Calculated properties

interstitial H near the interface of SiO2 on the polar faces of 4H-SiC, 0.6 Å into the amorphous SiO2 from interface 1, the Si face, (0001), of 4H-SiC against SiO2, bonded to 1 Si at charge +1, bonded to 1 Si at charge -1 by HSE06 (remark: one site in one model; this method missed its lab check; includes rebonding) → vertical level above valence band of 4H-SiC (charge 0 to -1) 3.09 eV, relaxation energy after the vertical transition (charge 0 to -1) 0.84 eV, vertical level above valence band of 4H-SiC (charge -1 to 0) 0.70 eV, relaxation energy after the vertical transition (charge -1 to 0) 1.55 eV, mass-weighted displacement ΔQ between the charge states (0/-1) 3.2 amu^½ Å